First-principles data

Q: What does hybrid DFT (HSE06) give for the (001) surface of LaIr4Ge6 (I-42m) (4.5 Å film)?
A: The D(E) averaged from about 0.2 eV below to about 0.2 eV above E_F is 0.385 states/eV per atom.

Task: estimate the hybrid DFT (HSE06) result for the (110) surface of MnCoPt2Ni2 (P2/m) (13.7 Å film).
Answer: D(E) averaged from about 0.2 eV below to about 0.2 eV above E_F 0.224 states/eV per atom, spin polarization near the Fermi level -14.19 % and largest on-site spin moment 4.266 Bohr magnetons

Q: What does OFR2 give for a (110) film of Zr3RhN (about 9 Å thick (on the ordered crystal's own axes))?
A: The D(E) averaged from about 0.2 eV below to about 0.2 eV above E_F is 0.835 states/eV per atom.

Task: estimate the HISS result for the (101) surface of Sc₅PtNi₄ (P4/mmm) (9.3 Å slab).
Answer: D(E) averaged from about 0.2 eV below to about 0.2 eV above E_F 0.498 states/eV per atom

Q: What does DFT (r2SCAN) give for MnGeSe₄ (P2/m)?
A: The D(E) averaged from about 0.2 eV below to about 0.2 eV above E_F is 0.236 states/eV per atom, the spin polarization near the Fermi level is 21.28 % and the largest on-site spin moment is 3.228 Bohr magnetons.

Q: What does mBEEF give for a film with its surfaces parallel to the (100) planes of Ca₄Sb₂N (about 10 Å thick, orientation given in the ordered crystal's axes, with barium in place of the outermost calcium)?
A: The D(E) averaged from about 0.2 eV below to about 0.2 eV above E_F is 0.753 states/eV per atom.

Task: estimate the r²SCAN+SOC result for the (110) surface of VIr₂Zn (P4/mmm) (3.9 Å slab).
Answer: D(E) averaged from about 0.2 eV below to about 0.2 eV above E_F 0.685 states/eV per atom

Task: estimate the DFT (r2SCAN) result for a film with its surfaces parallel to the (110) planes of Hf₃RhCu₂ (approx. thickness: 9 Å, orientation: {110} (parent cubic basis)).
Answer: D(E) averaged from about 0.2 eV below to about 0.2 eV above E_F 0.866 states/eV per atom

Q: What does hybrid DFT (HSE06) give for Au₃Cu₂Zn₃ (P6̄2m)?
A: The D(E) averaged from about 0.2 eV below to about 0.2 eV above E_F is 0.257 states/eV per atom.

Q: What does DFT (r2SCAN) give for the (101̄1) surface of SrLa₂ (P3̄m1) (18.6 Å slab)?
A: The D(E) averaged from about 0.2 eV below to about 0.2 eV above E_F is 1.500 states/eV per atom.

Q: What does optB88-vdW give for the (001) surface of Y₂Ge₃ (Immm) (12.5 Å slab)?
A: The D(E) averaged from about 0.2 eV below to about 0.2 eV above E_F is 0.563 states/eV per atom.

Q: What does DFT (PBEsol) give for the (112̄0) surface of Zr₃MoAl₂N₂ (P3m1) (6.4 Å slab)?
A: The D(E) averaged from about 0.2 eV below to about 0.2 eV above E_F is 0.649 states/eV per atom.